Computed values

With DFT (r2SCAN), we obtain for interstitial Cr at the Frank partial of vacancy type in Si (Fd-3m) (Burgers vector 1/3⟨111⟩, line along ⟨110⟩, fault plane (111), core structure: 5/7 ring, with every atom fourfold, one defect per 15.4 Å of line) (remark: this method missed its lab check) a dislocation binding energy for a Fermi level 0.15 eV above the valence band maximum, positive if attractive of 0.52 eV and a dislocation binding energy for a Fermi level 0.54 eV above the valence band maximum, positive if attractive of 0.73 eV. With DD-RSH-CAM, we obtain for a Gd substitutional on Y in Y₃Al₅O₁₂ garnet (remark: this charge state isn't settled) a distance between Gd and its nearest neighbor O in the +2 charge state of 2.31 angstrom, a displacement of Gd from the lattice site in charge state +2 of 0.23 angstrom, a distance between Gd and its nearest neighbor O in the -1 charge state of 2.34 angstrom and a displacement of Gd from the lattice site in charge state -1 of 0.10 angstrom. Calculations on an O vacancy with added F near the interface of Si4O5N2 on Si(001) (0.6 Å into the amorphous Si4O5N2 from interface 1) with TASK (remark: one site in one model; the same calculation in HSE06 missed its lab check) yield an ε(+1/0) − E_VBM, Si of 0.15 eV and an ε(0/-1) − E_VBM, Si of 0.33 eV. With DD-PBE0 on HSE06 geometries, we obtain for a Te substitutional on O in monoclinic Ga₂O₃ (charge +1, spin 1/2, on the O site with 3 Ga at a mean 1.91 Å, about Cs symmetry, nucleus: O with 3 Ga at 1.85 to 1.94 Å, 3.26 Å from the atom with the most spin, mean of 2 alike) (remark: this charge is never the stable one) a ¹⁷O isotropic hyperfine coupling constant of -17.6 MHz, an anisotropic part b of the ¹⁷O hyperfine interaction (A∥ = a_iso + 2b) of -4.25 MHz, a nuclear quadrupole coupling constant of ¹⁷O of 6.76 MHz and a Voronoi spin population of the atom of 0.031 electrons. Calculations on O on N's site next to Si on B's site in h-BN (P63/mmc) (at the measured lattice, charge -1, spin 1/2, about C1 symmetry, nucleus: B with 3 N at 1.43 to 1.46 Å, 2.69 Å from the atom with the most spin) with r2SCAN on HSE06 geometries (remark: this charge is never the stable one) yield a boron-11 quadrupole coupling constant (QCC) of 3.73 MHz and a Voronoi spin population of the atom of 0.008 electrons. Calculations on a Ru substitutional on Si in 4H-SiC (4H polytype, Si(h) site, q = +1, 1 unpaired electron, no phonon-carrier scattering, defect concentration 1×10²⁰ cm⁻³, directionally averaged) with r2SCAN + T-matrix and Boltzmann transport (remark: this method missed its lab check on dopants that give free carriers; the defect's scattering is probably a little low; leaves out scattering by the defect's spin or reorientation; rough, as its electronic state depends on the k-points; sensitive to a small gap between the defect's levels) yield a phonon thermal conductivity degradation (T = 300 K) of 61 % and an additional thermal resistivity at room temperature of 3.7 m K/kW. With DD-r2SCAN, we obtain for a vanadium substitutional on Al in wurtzite AlN (P6₃mc, No. 186) (net spin moment: 0 μB for charge +2, 1 μB for charge +1) (remark: such barriers missed their lab check, and real ones can be far lower) a classical hole trapping barrier from configuration-coordinate potential energy curves, defect charge +1 before capture of 0.22 eV and a nonradiative hole capture barrier in the Marcus approximation, charge state +1 before capture of 0.19 eV. With rev-vdW-DF2, we obtain for NH₃(ads) → NH₂(ads) + H(ads) on Ru(0001) at a F precoverage of 11.8 nm⁻² (cell cross-section 1.02 nm^2) (remark: the barrier may be too high, as the path starts above the reactants' lowest state) a d_TS(N-H), breaking bond of 1.52 angstrom, a magnitude of the imaginary frequency at the transition state in the rigid-slab approximation of 1089 1/cm, a net Bader charge on the adsorbate in the activated complex of 0.14 e and a change in forward activation energy on including zero-point energy of -0.18 eV. Calculations on the gas-phase oxidative addition of SiH₂Cl₂ to Ir(Me-amd)(CO)₂, giving Ir(Me-amd)(SiH₂Cl)Cl(CO)₂ (Me-amd: N,N'-dimethylacetamidinate) with ωB97X-D3(BJ) (remark: the path may end in a higher isomer of the product) yield a reaction entropy change ΔS at 298 K and a pressure of 1 bar of -187.1 J/(mol K) and a ZPE contribution to the enthalpy of reaction of 5.6 kJ/mol. Calculations on the reaction HCOOH* → HCO* + OH* on Rh(111) precovered with 3.0 PF3 per nm² (1.01 nm² cell) with rev-vdW-DF2 (remark: this method missed its lab check on clean surfaces' barriers; the barrier may be too high, as the path starts above the reactants' lowest state) yield a forward activation barrier from the adsorbed reactant of 0.60 eV and a reverse activation barrier from the separately adsorbed products of 0.59 eV. Calculations on the elementary step AlCl₃* → AlCl₂* + Cl* over Al/Rh-terminated RhAl(110) with 15.8 Al adatoms per nm² (cell cross-section 1.01 nm^2) with harmonic transition-state theory on RPBE//rev-vdW-DF2 (remark: the surface itself rearranges; may be too fast, as any rise to the separated fragments isn't counted) yield a log10 of the forward rate constant in s⁻¹ at 200 °C of 11.7, a log10 of the forward rate constant in s⁻¹ at 300 °C of 11.9, a log10 of the forward rate constant in s⁻¹ at 400 °C of 12.0 and a log10 of the probability of reaction per surface impingement from the gas at 300 °C of 0.0. With PBEsol on r2SCAN+rVV10 geometries, we obtain for a free-standing (101)-oriented anatase TiO₂ film (I41/amd, 6 cation layers thick) (2×1 cell, bare, 2 In on Ti sites and 1 O vacancy per 39 Å² cell, dopants in the middle layers) (remark: not checked against measurements) a solution energy (taking up bixbyite In2O3 and giving off rutile TiO2) of 1.380 eV per In and an absolute change in vacuum-level offset upon doping of 0.02 eV.